{"compound": "TiMoS₄ (titanium molybdenum sulfide)", "space_group": "Cm, No. 8", "method": "r²SCAN+rVV10", "D(E) averaged from about 0.4 eV below to about 0.4 eV above E_F [states/eV per atom]": 0.278}